a-As₂₀In₁₈Se₆₂; r2SCAN+rVV10 (remark: a learned potential made the glass); phonon heat capacity Cv(500 K) in the harmonic approximation 0.290 J g⁻¹ K⁻¹; phonon heat capacity Cv(600 K) in the harmonic approximation 0.291 J g⁻¹ K⁻¹
amorphous 51.5SnO₂-22.7In₂O₃-25.8ZnO (mol%); r2SCAN+rVV10 (remark: a learned potential made the glass); phonon heat capacity Cv(500 K) in the harmonic approximation 0.445 J g⁻¹ K⁻¹; phonon heat capacity Cv(600 K) in the harmonic approximation 0.459 J g⁻¹ K⁻¹
a-Si₀.₆₃Y₀.₂₅Al₀.₁₂O₁.₂₅₃N₀.₃₇₄; r2SCAN+rVV10 (remark: a learned potential made the glass); phonon heat capacity Cv(500 K) in the harmonic approximation 0.777 J g⁻¹ K⁻¹; phonon heat capacity Cv(600 K) in the harmonic approximation 0.822 J g⁻¹ K⁻¹
a-N₅₀Ta₃₆Si₁₄; r²SCAN (remark: a learned potential made the glass); phonon heat capacity Cv(500 K) in the harmonic approximation 0.289 J g⁻¹ K⁻¹; phonon heat capacity Cv(600 K) in the harmonic approximation 0.299 J g⁻¹ K⁻¹